Computed values

Crystal; System; Theory; Remark; Result
amorphous InGaZnO4; "Zn atom (bonded to 3 O; 3.46 Å from the defect) at an O vacancy (charge +2; the missing O was bonded to 2 Ga and 1 Zn; nearest metals Ga at 2.3 Å, Zn at 2.4 Å, Ga at 2.4 Å, Ga at 3.1 Å and In at 3.5 Å)"; r²SCAN; "such values missed their lab check; a learned potential made the glass"; "⁶⁷Zn quadrupolar coupling constant C_Q 50.8 MHz; EFG asymmetry parameter η 0.24"
tetragonal MoSi2(112) slab with Si termination and a CH3O adsorbate layer; slab area 1.24 × 10⁻¹⁴ cm² per cell; optB88-vdW//rev-vdW-DF2; "not checked against measurements; the surface itself rearranges"; "ΔE_f per adsorbate at θ = 6.5 nm⁻² (ref. CH4(g), H2O(g), H2(g)) -0.25 eV; ΔE_f per adsorbate at θ = 7.3 nm⁻² (ref. CH4(g), H2O(g), H2(g)) -0.18 eV; ΔE_f per adsorbate at θ = 9.7 nm⁻² (ref. CH4(g), H2O(g), H2(g)) 0.04 eV"
O2 as a molecular interstitial in an amorphous oxide with cation composition In:Zn = 1:5; charge -1, as a superoxide ion, with O bonded to Zn at 2.11 Å, Zn at 2.12 Å, and O bonded to Zn at 2.22 Å; r²SCAN; a learned potential made the glass; "O–O bond distance 1.337 angstrom; highest local vibrational mode frequency of the defect (harmonic, frozen host) 1101 cm^-1; mean q_Bader of that O -0.45 e"
aqueous [MoCl2(H2O)4]⁺; octahedral, quartet; B3LYP-D4/C-PCM with no outer waters; -; "r(O–H) for the most positive H 0.974 angstrom; zero-point energy 265.5 kJ mol⁻¹; coordination number of the Mo center 6"
gaseous MoH(NMe2)3; -; ωB97M-V//PBE0-D3(BJ); a ground state's spin is unsure; singlet–triplet splitting, E_S − E_T 0.7 kJ mol⁻¹
an isolated pair of neutral Al and Co atoms; lowest electronic state found, head-on collision, by centre-of-mass energy; scalar-relativistic ωB97M-V; not checked against measurements; "apsis of the collision at 1000 eV 0.4422 angstrom; apsis of the collision at 3000 eV 0.2927 angstrom"
encounter complex for gas-phase conversion of Ta(CH3)3Cl2 and AlH3 into TaH(CH3)2Cl2 and AlH2(CH3) by ligand exchange; in the singlet electronic state; r²SCAN-D4//ωB97X-D3(BJ); not checked against measurements; H(298 K) − ΣH(free reactants, 298 K) -87.1 kJ mol⁻¹
Si0.5Ge0.5(100)-2×1 with one H saturating the dangling bond of each dimer atom; etch step (*Ge)(*GeH)(*Si)Si(OH) + H2O(g) + H2O(g) → (*GeH)(*Si)Si(OH)2 + *GeH + H2O(g) (H2O breaking the Si-Ge back bond, with a second H2O as the proton's relay), reactant geometry at Si: r(Si–O) = 1.66, r(Si–Si) = 2.36, r(Si–Ge) = 2.40 and 2.47 Å, scissile bond 2.40 Å, A_cell = 1.22 nm²; r²SCAN+rVV10; "its k-points omit Γ, so the gap may be too wide; one random arrangement of the alloy"; lowest unoccupied eigenvalue of the reacted slab, referenced to the vacuum level, with no gas-phase products present -3.21 eV